Relaxed structures from a DFT study of interstitial K in YAl3N4 (Cm)

They can include metastable forms and reference structures, such as a clean host or a free molecule. Learned potentials proposed many of the starting structures, and made any amorphous part.

A periodic cell (Al27KN36Y9, charge +1), relaxed in r2SCAN with forces of up to 0.24 eV/Å left:
73
Lattice="0 -9.8123 0 9.1326 0 5.0285 -8.6343 -4.9061 5.0669" pbc="T T T"
Y -0.094 -6.597 0.09
Y -0.093 -3.22 0.089
N 0.362 -8.24 1.393
N 0.185 -4.908 1.352
N 0.36 -1.577 1.391
K -1.938 -9.807 1.611
Al 2.133 -8.165 1.996
Al 2.131 -1.646 1.993
Al 1.904 -4.904 2.07
Al -1.248 -4.906 2.511
Al -0.285 -8.159 3.073
Al -0.292 -1.654 3.068
N 4.639 -8.171 3.201
N 4.636 -1.638 3.202
N 4.755 -4.904 3.356
N -1.013 -6.514 3.534
N -1.011 -3.3 3.534
N -4.737 -9.809 3.81
N -0.81 -9.813 3.784
N -4.632 -6.571 3.903
N 7.142 -6.57 3.941
N -4.632 -3.233 3.901
N 7.142 -3.237 3.94
N 7.192 -9.808 3.961
N 1.331 -8.099 4.013
N 1.412 -4.906 3.99
N 1.325 -1.714 4.009
Al 6.181 -8.17 4.338
Al 6.183 -1.636 4.335
Al -5.471 -4.903 4.388
Al 6.317 -4.904 4.436
Al -5.559 -11.443 4.455
Al -5.56 -8.175 4.452
Al 0.532 -6.411 4.684
Al 0.532 -3.403 4.685
Y -2.71 -9.815 4.888
Al 0.734 -9.812 4.937
Y 3.332 -8.1 4.999
Y -2.68 -6.558 4.97
Y -8.497 -4.91 5.026
Y 3.326 -4.907 5.021
Y -2.679 -3.245 4.967
Y 3.324 -1.708 4.997
N 5.425 -1.6 6.149
N 2.824 -9.813 6.202
N 5.43 -8.202 6.156
N -2.547 -11.401 6.287
N -2.549 -8.222 6.284
N -2.51 -4.903 6.301
N 3.201 -6.493 6.373
N -5.703 -4.905 6.393
N 3.202 -3.313 6.374
N -5.753 -11.397 6.458
N -5.75 -8.225 6.456
N 6.005 -4.903 6.503
N 0.08 -6.53 6.591
N 0.078 -3.28 6.59
N 0.029 -9.809 6.731
Al 4.564 -9.807 6.959
Al 4.945 -6.573 7.055
Al 4.946 -3.231 7.053
Al -0.917 -11.442 7.171
Al -0.92 -8.177 7.169
Al -0.889 -4.905 7.168
Al -4.016 -11.399 7.398
Al -4.015 -8.222 7.398
Al -4.014 -4.905 7.354
Al 1.817 -6.545 7.53
Al 1.816 -3.263 7.53
Al 1.707 -9.81 7.644
N 2.033 -4.903 8.475
N 1.916 -11.471 8.575
N 1.914 -8.149 8.573

A periodic cell (Al27KN36Y9, charge -1), relaxed in r2SCAN with forces of up to 0.13 eV/Å left:
73
Lattice="0 -9.8123 0 9.1326 0 5.0285 -8.6343 -4.9061 5.0669" pbc="T T T"
N 0.149 -8.032 1.209
N 0.175 -1.758 1.194
N 0.162 -5.061 1.275
Al 2.062 -8.246 1.796
Al 2.17 -4.886 1.806
Al 1.993 -1.627 1.811
Al -1.562 -8.205 2.163
Al -1.627 -4.938 2.176
Al -1.497 -1.64 2.178
Al 0.42 -6.546 2.644
N -1.284 -9.817 3.031
N -1.377 -6.551 3.127
N -1.341 -3.314 3.093
Al 0.473 -3.296 3.219
N 4.554 -8.211 3.425
N 4.57 -4.93 3.395
N 1.331 -8.055 3.487
N 1.35 -4.911 3.522
N 4.535 -1.647 3.496
N 1.304 -1.685 3.558
Al 0.413 -9.761 3.929
N -4.38 -9.818 4.03
N -4.559 -6.551 3.953
N -4.391 -3.306 4.026
N 6.875 -6.587 4.164
N 6.898 -9.818 4.27
N 6.861 -3.299 4.256
Al -5.277 -11.463 4.502
Al -5.319 -8.23 4.518
Al -5.338 -4.892 4.514
Al 6.064 -8.193 4.597
Al 6.083 -4.951 4.563
Al 6.069 -1.654 4.637
Y 2.966 -8.241 5.005
Y -2.661 -6.582 4.975
Y 3.048 -4.912 4.987
Y 2.91 -11.452 5.077
Y -2.351 -9.812 5.058
Y -2.405 -3.307 5.063
K 0.263 -6.482 5.338
N -5.663 -11.472 6.411
N -2.52 -11.467 6.409
N 3.273 -9.823 6.424
N -5.636 -8.155 6.423
N -2.478 -8.15 6.449
N 3.092 -6.566 6.373
N -2.473 -4.989 6.437
N -5.669 -4.945 6.418
N 3.223 -3.314 6.387
N 5.826 -11.475 6.545
N 5.774 -8.174 6.508
N 5.743 -4.948 6.484
Al 4.855 -6.574 7.098
Al 4.939 -3.281 7.142
Al 4.974 -9.833 7.162
N 0.021 -13.111 7.438
Al -4.018 -11.485 7.518
Al -0.999 -11.457 7.454
Al -4.02 -4.949 7.547
Al -3.999 -8.165 7.554
Al -1.011 -8.221 7.589
Al -1.014 -4.924 7.609
Al 1.917 -13.122 7.7
Al 1.938 -9.83 7.709
N 0.034 -9.839 7.751
N 0.044 -6.572 7.778
Al 1.955 -6.566 7.86
N 2.289 -11.487 8.584
N 2.241 -8.236 8.669
N 2.2 -4.886 8.685
Y 0.436 -11.446 9.733
Y 0.429 -8.286 9.892
Y 0.439 -4.933 10.002

A periodic cell (Al27KN36Y9, charge -3), relaxed in r2SCAN with forces of up to 0.21 eV/Å left:
73
Lattice="0 -9.8123 0 9.1326 0 5.0285 -8.6343 -4.9061 5.0669" pbc="T T T"
Y 0.039 -9.787 0.045
N 0.116 -4.975 1.122
N 0.142 -8.099 1.347
N 0.213 -1.655 1.373
Al 1.828 -4.91 1.889
Al 2.078 -1.705 1.883
Al 1.915 -7.971 2.018
Al -1.565 -1.661 2.096
Al -1.531 -8.078 2.23
Al -1.386 -4.969 2.259
Al 4.471 -6.477 2.482
N -1.863 -9.804 2.806
N -1.388 -3.275 3.004
N 4.747 -1.579 3.26
N 4.673 -8.149 3.411
N -1.309 -6.56 3.368
N 4.578 -4.81 3.467
N 1.905 -2.155 3.612
N 1.041 -4.827 3.682
Al 0.363 -3.105 3.677
K 0.489 -9.811 3.815
N 1.608 -7.644 3.811
N -4.589 -6.489 3.927
N -4.445 -9.773 4.036
N -4.441 -3.242 4.025
N 7.159 -3.233 3.991
N 7.158 -9.789 4.08
N 6.948 -6.447 4.163
Al 0.363 -6.438 4.274
Al -5.43 -8.191 4.365
Al 6.256 -1.62 4.383
Al 6.206 -8.14 4.508
Al -5.43 -4.838 4.484
Al -5.317 -11.382 4.551
Al 6.158 -4.809 4.565
Y 2.896 -4.762 4.908
Y -2.395 -12.964 5.015
Y -2.427 -9.818 4.982
Y 3.261 -8.113 5.119
Y -2.698 -6.475 5.082
Y 3.402 -11.453 5.178
Al 0.575 -11.65 5.919
N -5.761 -8.223 6.272
N 3.288 -6.362 6.321
N 5.858 -1.731 6.272
N -2.734 -11.375 6.435
N -2.543 -8.183 6.353
N 5.874 -8 6.388
N -2.489 -4.777 6.386
N -5.763 -11.36 6.46
N 3.532 -9.735 6.492
N 5.985 -4.903 6.488
N -5.784 -4.834 6.455
N 3.403 -3.374 6.465
N 0.073 -6.456 6.607
N -0.051 -9.905 7.01
Al 4.973 -6.423 7.065
Al 5.103 -3.316 7.148
Al 5.298 -9.761 7.198
Al -0.902 -8.17 7.228
N 0.004 -12.897 7.344
Al -0.883 -4.81 7.322
Al -4.092 -8.156 7.433
Al -4.037 -14.636 7.459
Al -1.246 -11.341 7.48
Al 1.972 -9.918 7.47
Al 1.893 -6.472 7.5
Al 2.001 -12.984 7.641
N 2.069 -8.151 8.402
N 2.236 -11.4 8.647
N 2.067 -4.877 8.571
Y 0.454 -11.519 9.861
Y 0.549 -8.16 9.986

A periodic cell (Al27KN36Y9, charge -2, atomic moments summing to 0.4 μB), relaxed in r2SCAN with forces of up to 0.14 eV/Å left:
73
Lattice="0 -9.8123 0 9.1326 0 5.0285 -8.6343 -4.9061 5.0669" pbc="T T T"
N 0.162 -1.662 1.09
N 0.149 -8.033 1.205
N 0.168 -5.099 1.234
Al 2.059 -8.268 1.783
Al 2.09 -4.862 1.793
Al 1.918 -1.66 1.794
Al -1.435 -1.644 2.148
Al -1.555 -8.214 2.159
Al -1.581 -4.931 2.151
Al 0.43 -6.565 2.626
N -1.29 -9.821 3.038
N -1.311 -3.31 3.021
N -1.368 -6.559 3.113
N 4.542 -8.204 3.42
N 4.565 -4.921 3.4
N 1.336 -8.099 3.477
N 1.351 -4.987 3.513
N 1.282 -1.698 3.534
N 4.524 -1.648 3.497
Al 0.415 -3.352 3.73
Al 0.412 -9.785 3.918
N -4.373 -9.814 4.028
N -4.538 -6.557 3.952
N -4.375 -3.303 4.022
N 6.867 -9.818 4.246
N 6.857 -6.572 4.17
N 6.862 -3.292 4.259
Al -5.266 -11.462 4.508
Al -5.315 -8.228 4.517
Al -5.318 -4.894 4.517
Al 6.056 -8.188 4.586
Al 6.074 -4.94 4.568
Al 6.062 -1.649 4.637
Y 2.968 -8.24 4.997
Y -2.639 -6.568 4.968
Y 3.034 -4.909 4.988
Y -2.353 -3.304 5.047
Y 2.892 -11.448 5.069
Y -2.345 -9.807 5.063
K 0.272 -6.567 5.32
N -5.678 -11.468 6.409
N -2.527 -11.469 6.413
N 3.276 -9.82 6.42
N -5.661 -8.161 6.411
N 3.104 -6.569 6.369
N -5.673 -4.966 6.413
N -2.493 -4.974 6.433
N 3.242 -3.3 6.383
N 5.844 -11.467 6.543
N 5.779 -8.177 6.501
N -2.485 -8.14 6.453
N 5.756 -4.948 6.486
Al 4.872 -6.571 7.094
Al 4.966 -3.274 7.142
Al 4.985 -9.838 7.158
Al -4.039 -11.475 7.51
Al -1.009 -11.453 7.466
Al -4.028 -8.163 7.544
Al -4.036 -4.95 7.541
N 0.032 -13.094 7.602
Al -1.015 -8.21 7.601
Al -1.025 -4.909 7.588
Al 1.94 -13.111 7.705
N 0.033 -9.831 7.748
Al 1.941 -9.82 7.711
N 0.043 -6.555 7.757
Al 1.959 -6.561 7.854
N 2.308 -11.473 8.58
N 2.24 -8.227 8.667
N 2.238 -4.885 8.659
Y 0.435 -11.463 9.706
Y 0.429 -8.274 9.917
Y 0.429 -4.872 9.92

A periodic cell (Al27KN36Y9, atomic moments summing to 0.4 μB), relaxed in r2SCAN with forces of up to 0.12 eV/Å left:
73
Lattice="0 -9.8123 0 9.1326 0 5.0285 -8.6343 -4.9061 5.0669" pbc="T T T"
N 0.161 -8.04 1.24
N 0.153 -5.065 1.273
N 0.19 -1.785 1.252
Al 2.078 -8.247 1.816
Al 2.163 -4.882 1.812
Al 2.023 -1.625 1.837
Al -1.59 -8.192 2.16
Al -1.629 -4.939 2.181
Al -1.535 -1.658 2.177
Al 0.414 -6.542 2.658
N -1.308 -9.82 3.023
N -1.382 -6.559 3.133
N -1.355 -3.31 3.102
Al 0.46 -3.269 3.21
N 4.584 -8.206 3.408
N 4.572 -4.929 3.399
N 1.331 -8.103 3.538
N 1.334 -4.898 3.521
N 4.567 -1.649 3.476
N 1.306 -1.642 3.613
Al 0.409 -9.769 3.769
N -4.399 -9.82 4.029
N -4.574 -6.551 3.957
N -4.402 -3.306 4.034
N 6.895 -6.573 4.163
N 6.923 -9.814 4.288
N 6.878 -3.31 4.257
Al -5.292 -11.47 4.507
Al -5.331 -8.226 4.522
Al -5.347 -4.889 4.519
Al 6.086 -8.187 4.588
Al 6.082 -4.951 4.572
Al 6.092 -1.656 4.626
Y -2.382 -9.81 5.042
Y 3.032 -8.217 5
Y -2.673 -6.569 4.976
Y 3.038 -4.909 4.988
Y 2.985 -11.477 5.071
Y -2.417 -3.316 5.07
K 0.252 -6.472 5.352
N -5.68 -11.474 6.429
N -2.517 -11.458 6.397
N 3.235 -9.821 6.392
N -5.64 -8.153 6.437
N -2.465 -8.15 6.433
N 3.088 -6.558 6.378
N -2.455 -4.993 6.445
N -5.663 -4.943 6.431
N 3.222 -3.325 6.397
N 5.799 -11.474 6.534
N 5.752 -8.173 6.498
N 5.744 -4.949 6.489
Al 4.848 -6.563 7.105
Al 4.944 -9.832 7.154
Al 4.934 -3.292 7.153
N 0.02 -13.105 7.43
Al -1.001 -11.461 7.449
Al -4.009 -11.475 7.512
Al -3.983 -8.173 7.547
Al -3.999 -4.947 7.541
N 0.033 -9.837 7.609
Al -1.012 -8.214 7.588
Al -0.998 -4.919 7.617
Al 1.908 -13.123 7.7
Al 1.93 -9.833 7.702
N 0.047 -6.574 7.791
Al 1.956 -6.565 7.865
N 2.28 -11.481 8.581
N 2.232 -8.245 8.668
N 2.189 -4.883 8.697
Y 0.444 -11.466 9.748
Y 0.436 -8.281 9.903
Y 0.452 -4.954 10.029

A periodic cell (Al54KN72Y18, charge +1), relaxed in r2SCAN:
145
Lattice="-6.4205 -3.2708 -10.0826 -5.9223 -11.4476 0.0128 -11.8446 6.5415 0.0256" pbc="T T T"
Y -12.394 -11.523 -9.97
Y -18.225 -6.512 -10.043
Y -18.203 -3.217 -10.006
Y -18.318 0.084 -9.987
N -10.088 -4.899 -8.895
N -12.58 -3.28 -8.86
N -10.094 -1.655 -8.916
N -12.348 -6.664 -8.754
N -12.312 0.102 -8.766
N -12.148 -9.877 -8.67
N -18.071 -8.165 -8.721
N -18.121 -4.881 -8.702
N -18.126 -1.546 -8.666
N -11.955 -13.162 -8.648
N -15.428 -9.855 -8.58
N -21.205 -8.178 -8.611
N -15.498 -6.547 -8.599
N -15.584 -3.258 -8.588
N -15.423 -0.019 -8.591
N -17.917 1.721 -8.637
N -9.506 -8.135 -8.543
N -21.275 -4.867 -8.544
K -8.335 -3.261 -8.488
Al -10.63 -6.522 -8.055
Al -10.93 -3.276 -8.109
Al -10.599 -0.022 -8.066
Al -16.394 -8.202 -7.973
Al -22.049 -6.537 -8.007
Al -16.162 1.649 -8.031
Al -10.445 -9.787 -7.936
Al -16.441 -4.917 -7.947
Al -16.429 -1.613 -7.922
Al -13.653 -9.841 -7.585
Al -19.492 -8.181 -7.577
Al -13.766 -6.566 -7.622
Al -19.549 -4.868 -7.567
Al -13.877 -3.272 -7.633
Al -13.7 -0.008 -7.62
Al -19.579 -1.597 -7.544
Al -6.746 -4.949 -6.995
Al -6.732 -1.601 -7.005
N -13.58 -8.208 -6.621
N -19.476 -6.535 -6.615
N -13.644 -4.913 -6.637
N -19.429 -3.242 -6.584
N -13.582 -1.634 -6.643
N -13.571 1.633 -6.617
N -13.375 -11.423 -6.518
N -7.449 -6.569 -6.476
N -7.293 -3.268 -6.314
N -11.113 -6.499 -6.165
N -11.122 -3.275 -6.205
N -11.063 -0.019 -6.157
N -10.973 -9.718 -6.051
N -17.003 -8.197 -6.105
N -16.994 -4.933 -6.077
N -16.896 -1.697 -6.019
N -5.105 -1.574 -6.022
N -16.959 1.576 -5.992
Al -11.962 -8.127 -5.609
Al -17.86 -6.559 -5.574
Al -12.01 -4.896 -5.64
Al -11.961 -1.636 -5.637
Al -11.939 1.609 -5.604
Al -17.833 -3.296 -5.544
Al -11.853 -11.245 -5.391
Al -17.772 -0.182 -5.318
Al -5.82 -3.275 -5.198
Y -9.166 -6.506 -5.107
Y -9.152 -3.271 -5.121
Y -9.114 -0.017 -5.078
Y -9.042 -9.759 -4.974
Y -15.073 -8.202 -5.02
Y -15.077 -4.907 -4.977
Y -14.962 -1.646 -4.951
Y -14.982 1.579 -4.951
Y -20.895 -6.524 -4.945
N -8.967 -11.422 -3.658
N -8.966 -8.075 -3.689
N -14.936 -6.574 -3.677
N -8.985 -4.88 -3.738
N -8.983 -1.67 -3.735
N -9.02 1.6 -3.694
N -14.935 3.245 -3.657
N -12.276 -8.156 -3.598
N -12.253 -4.907 -3.586
N -14.897 -3.276 -3.62
N -12.242 -1.639 -3.583
N -14.91 -0.026 -3.574
N -12.267 1.623 -3.559
N -18.191 -6.551 -3.534
N -18.163 -3.259 -3.505
N -6.346 0.025 -3.532
N -6.272 -6.559 -3.436
N -6.281 -3.299 -3.376
Al -13.221 -6.547 -2.962
Al -7.295 -8.159 -2.879
Al -19.12 -4.897 -2.874
Al -7.322 -4.924 -2.9
Al -13.174 -3.272 -2.921
Al -7.31 -1.638 -2.9
Al -13.179 -0.013 -2.875
Al -7.319 1.655 -2.926
Al -13.209 3.255 -2.899
Al -10.506 -8.139 -2.638
Al -16.401 -6.575 -2.564
Al -10.466 -4.903 -2.601
Al -10.456 -1.643 -2.59
Al -4.587 0.019 -2.622
Al -10.485 1.616 -2.562
Al -4.516 -3.293 -2.499
Al -16.383 -3.243 -2.534
Al -16.361 -0.012 -2.44
N -10.405 -9.781 -1.734
N -4.465 -1.602 -1.702
N -10.367 -6.539 -1.613
N -16.215 -4.915 -1.616
N -10.356 -3.279 -1.614
N -10.353 -0.021 -1.595
N -4.395 -4.908 -1.505
N -16.279 -1.656 -1.456
N -10.411 3.257 -1.547
N -13.802 -6.559 -1.104
N -7.908 -4.933 -1.073
N -13.733 -3.258 -1.053
N -7.886 -1.646 -1.077
N -7.881 1.648 -1.088
N -7.872 -8.19 -1.044
N -13.731 0.01 -1.003
N -1.89 0.011 -1.036
N -13.799 3.291 -1.046
Al -8.871 -9.785 -0.635
Al -8.777 -6.567 -0.553
Al -14.59 -4.9 -0.612
Al -8.752 -3.277 -0.559
Al -2.934 -1.635 -0.625
Al -8.753 3.253 -0.568
Al -2.795 -4.896 -0.497
Al -14.618 -1.621 -0.5
Al -8.72 -0.002 -0.547
Y -11.887 -6.484 -0.023
Y -5.984 -5.011 0.009
Y -17.612 -4.898 -0.008
Y -5.903 -1.713 -0.003
Y -5.894 1.693 -0.014

A periodic cell (Al54KN72Y18, charge -1), relaxed in r2SCAN with forces of up to 0.12 eV/Å left:
145
Lattice="-6.4205 -3.2708 -10.0826 -5.9223 -11.4476 0.0128 -11.8446 6.5415 0.0256" pbc="T T T"
Y -18.305 -6.542 -10.05
Y -18.25 -3.269 -10.015
N -12.13 -12.81 -8.813
N -12.171 -6.539 -8.779
N -12.227 -0.034 -8.76
N -18.077 1.675 -8.821
N -12.137 -9.853 -8.724
N -21.305 -8.199 -8.738
N -18.128 -8.177 -8.703
N -9.386 -8.081 -8.687
N -18.089 -4.923 -8.692
N -21.256 -4.838 -8.747
N -12.166 -3.335 -8.747
N -18.074 -1.605 -8.695
N -9.599 -1.624 -8.716
N -15.56 -9.811 -8.639
N -9.456 -4.919 -8.604
N -15.443 0.026 -8.597
N -15.479 -6.566 -8.489
N -15.473 -3.246 -8.483
Al -10.286 -9.628 -8.164
Al -22.08 -6.549 -8.218
Al -10.462 -6.498 -8.048
Al -10.463 -3.309 -8.007
Al -10.538 -0.009 -8.015
Al -16.381 1.63 -8.044
Al -16.453 -8.161 -7.931
Al -16.41 -4.908 -7.932
Al -16.398 -1.608 -7.93
Al -7.896 -1.608 -7.868
Al -13.825 -9.72 -7.776
Al -13.65 -6.52 -7.653
Al -7.717 -4.892 -7.721
Al -19.579 -8.189 -7.59
Al -19.549 -4.893 -7.584
Al -13.643 -3.286 -7.637
Al -19.53 -1.57 -7.586
Al -13.669 -0.013 -7.622
Al -11.853 -11.388 -7.334
N -7.637 -3.187 -6.968
N -13.673 -11.406 -6.907
N -13.567 -8.183 -6.696
N -19.523 -6.544 -6.587
N -7.602 -6.473 -6.638
N -13.488 -4.907 -6.642
N -19.461 -3.238 -6.627
N -13.499 -1.656 -6.642
N -13.561 1.633 -6.617
N -10.92 -12.913 -6.546
N -10.957 -9.785 -6.391
N -11.018 -6.558 -6.168
N -16.959 1.677 -6.244
N -16.962 -8.183 -6.062
N -17.001 -4.903 -6.074
N -10.907 -3.277 -6.106
N -16.978 -1.589 -6.068
N -11.045 -0.005 -6.13
Al -5.993 -3.097 -5.962
Al -11.898 -8.214 -5.779
Al -17.884 -6.546 -5.554
Al -5.997 -6.457 -5.621
Al -11.873 -4.9 -5.624
Al -17.854 -3.248 -5.574
Al -11.885 -1.678 -5.61
Al -11.942 1.628 -5.585
Y -9.155 -9.837 -5.082
Y -15.017 -4.967 -5.077
Y -9.11 -0.088 -5.113
Y -14.988 -8.273 -5
Y -9.113 -6.486 -5.031
Y -8.85 -3.246 -5.041
Y -3.355 -1.676 -5.042
Y -15.008 -1.647 -5.049
Y -15.107 1.683 -5.026
K -6.151 -0.037 -4.765
N -8.977 -8.177 -3.761
N -14.86 -3.327 -3.751
N -9.067 -11.468 -3.676
N -14.863 -6.598 -3.714
N -14.836 0.014 -3.739
N -8.899 1.484 -3.685
N -12.225 -8.306 -3.565
N -18.153 -6.535 -3.556
N -12.193 -4.95 -3.611
N -8.928 -4.858 -3.649
N -18.169 -3.269 -3.568
N -12.186 -1.659 -3.594
N -8.91 -1.633 -3.623
N -12.178 1.632 -3.586
N -14.897 3.263 -3.612
N -6.28 -6.485 -3.534
Al -7.282 -8.153 -3.005
Al -13.144 -6.607 -2.974
Al -13.147 -3.306 -2.998
Al -13.126 -0.002 -2.983
Al -19.151 -4.918 -2.932
Al -13.169 3.268 -2.938
Al -7.301 -4.848 -2.741
Al -7.34 1.552 -2.659
Al -10.45 -8.215 -2.609
Al -16.371 -6.558 -2.615
Al -10.45 -4.908 -2.583
Al -16.353 -3.306 -2.65
Al -16.301 0.011 -2.609
Al -10.421 1.596 -2.583
Al -10.419 -1.655 -2.527
Al -7.385 -1.712 -2.525
Al -4.452 -3.274 -2.369
N -6.331 -0.073 -2.391
N -6.323 -3.288 -2.328
Al -4.424 -0.035 -2.295
N -16.159 -1.671 -1.713
N -10.287 3.269 -1.66
N -10.384 -6.577 -1.645
N -16.243 -4.923 -1.639
N -10.386 -3.313 -1.553
N -10.363 0.009 -1.55
N -10.218 -9.741 -1.547
N -4.259 -5.029 -1.527
N -4.156 -1.662 -1.425
N -13.739 -3.301 -1.153
N -7.828 -8.144 -1.124
N -13.725 -6.556 -1.114
N -13.661 -0.029 -1.133
N -1.822 0.04 -1.076
N -13.635 3.242 -1.063
N -7.981 -5 -0.908
N -7.952 1.686 -0.882
N -8.112 -1.659 -0.765
Al -14.605 -4.935 -0.668
Al -14.572 -1.634 -0.685
Al -8.669 -9.771 -0.57
Al -8.812 -6.593 -0.56
Al -14.52 1.619 -0.57
Al -2.64 -1.648 -0.468
Al -8.727 3.314 -0.527
Al -8.817 -3.333 -0.41
Al -8.798 0.021 -0.405
Y -5.859 -8.03 -0.232
Y -5.946 -1.648 -0.155
Y -5.925 -4.839 -0.108
Y -11.826 -6.551 0.018
Y -17.67 -4.793 0.032
Y -5.883 1.558 -0.039
Y -11.729 3.263 -0.017

A periodic cell (Al54KN72Y18, charge -2, atomic moments summing to 0.5 μB), relaxed in r2SCAN:
145
Lattice="-6.4205 -3.2708 -10.0826 -5.9223 -11.4476 0.0128 -11.8446 6.5415 0.0256" pbc="T T T"
Y -24.076 -8.09 -10.016
Y -18.281 -6.564 -10.031
Y -18.289 -3.277 -10.002
N -12.125 -12.826 -8.791
N -12.135 -9.876 -8.813
N -12.161 -6.504 -8.839
N -21.234 -4.863 -8.778
N -12.181 -3.311 -8.773
N -12.24 -0.054 -8.765
N -18.081 1.649 -8.786
N -15.589 -9.845 -8.669
N -21.33 -8.193 -8.689
N -18.126 -8.213 -8.699
N -9.375 -8.086 -8.733
N -18.112 -4.927 -8.678
N -18.087 -1.623 -8.671
N -9.577 -1.635 -8.68
N -9.435 -4.899 -8.635
N -15.538 -6.548 -8.539
N -15.463 0.021 -8.532
N -15.505 -3.27 -8.442
Al -10.253 -9.672 -8.275
Al -22.088 -6.544 -8.187
Al -10.442 -6.465 -8.125
Al -10.48 -3.302 -8.027
Al -10.552 -0.031 -8.023
Al -16.397 1.623 -8
Al -13.852 -9.754 -7.887
Al -16.438 -8.18 -7.931
Al -16.438 -4.91 -7.913
Al -16.414 -1.62 -7.902
Al -13.699 -6.483 -7.773
Al -7.882 -1.609 -7.839
Al -7.724 -4.892 -7.697
Al -13.651 -3.284 -7.651
Al -19.577 -8.205 -7.587
Al -19.556 -4.907 -7.562
Al -19.544 -1.578 -7.567
Al -13.667 -0.022 -7.612
Al -11.85 -11.37 -7.345
N -13.631 -8.17 -6.952
N -13.667 -11.383 -6.919
N -7.625 -3.189 -6.941
N -13.513 -4.923 -6.675
N -19.505 -6.566 -6.577
N -7.632 -6.482 -6.608
N -19.488 -3.248 -6.596
N -13.505 -1.667 -6.634
N -13.533 1.626 -6.607
N -10.924 -12.872 -6.514
N -10.934 -9.8 -6.539
N -11.002 -6.534 -6.289
Al -11.921 -8.204 -6.151
N -16.98 1.688 -6.198
N -17.003 -4.91 -6.052
N -10.927 -3.296 -6.12
N -11.034 -0.021 -6.128
N -16.885 -8.193 -6.044
N -17 -1.594 -6.042
Al -6.001 -3.061 -5.915
Al -11.893 -4.93 -5.662
Al -6.02 -6.46 -5.586
Al -11.889 -1.688 -5.61
Al -11.906 1.631 -5.578
Al -17.856 -6.571 -5.54
Al -17.874 -3.258 -5.548
Y -9.231 -9.81 -5.086
Y -15.005 -5.012 -5.064
Y -9.094 -0.076 -5.106
Y -14.814 -8.284 -5.024
Y -9.18 -6.505 -5.019
Y -8.877 -3.245 -5.044
Y -15.015 -1.675 -5.044
Y -3.344 -1.658 -5.037
Y -15.091 1.678 -5.032
K -6.151 0.16 -4.741
N -14.833 0.002 -3.758
N -9.063 -11.442 -3.683
N -9.024 -8.183 -3.714
N -14.859 -6.638 -3.685
N -8.928 -4.863 -3.662
N -14.853 -3.362 -3.749
N -8.901 1.49 -3.66
N -18.148 -6.538 -3.551
N -12.193 -4.993 -3.607
N -18.17 -3.265 -3.553
N -12.197 -1.677 -3.601
N -8.934 -1.629 -3.625
N -12.176 1.625 -3.586
N -14.889 3.263 -3.627
N -6.291 -6.493 -3.519
Al -7.312 -8.156 -2.992
Al -13.138 -3.342 -2.995
Al -13.123 -0.012 -2.995
Al -19.143 -4.909 -2.931
Al -13.16 3.266 -2.948
N -12.298 -8.33 -2.777
Al -13.184 -6.664 -2.834
Al -7.307 -4.848 -2.746
Al -16.353 -3.32 -2.655
Al -16.365 -6.573 -2.593
Al -10.449 -4.92 -2.58
Al -16.298 0.004 -2.624
Al -10.425 1.598 -2.565
Al -10.454 -8.231 -2.457
Al -10.444 -1.659 -2.531
Al -7.393 -1.701 -2.546
Al -7.407 1.559 -2.519
Al -4.456 -3.273 -2.394
N -6.337 -0.067 -2.35
N -6.327 -3.282 -2.349
Al -4.411 -0.031 -2.288
N -16.133 -1.678 -1.739
N -10.319 -6.531 -1.602
N -4.254 -5.024 -1.565
N -16.253 -4.914 -1.623
N -10.399 -3.315 -1.573
N -10.305 3.265 -1.621
N -10.14 -9.802 -1.479
N -4.14 -1.671 -1.451
N -10.41 -0.012 -1.54
N -13.672 -0.032 -1.153
N -7.82 -8.148 -1.104
N -13.719 -3.313 -1.144
N -1.779 0.018 -1.071
N -13.629 3.237 -1.08
N -13.809 -6.521 -1
N -7.968 -4.98 -0.906
N -8.127 -1.663 -0.778
N -8.071 1.621 -0.767
Al -14.554 -1.653 -0.706
Al -14.629 -4.912 -0.616
Al -14.519 1.621 -0.609
Al -8.625 -9.801 -0.52
Al -8.79 -6.577 -0.544
Al -2.625 -1.649 -0.491
Al -8.756 3.302 -0.463
Al -8.831 -3.33 -0.435
Al -8.855 -0.018 -0.355
Y -5.837 -8.087 -0.261
Y -5.951 -1.614 -0.204
Y -5.916 -4.833 -0.133
Y -5.921 1.58 -0.103
Y -11.83 -6.582 -0.011
Y -11.75 3.247 0.008
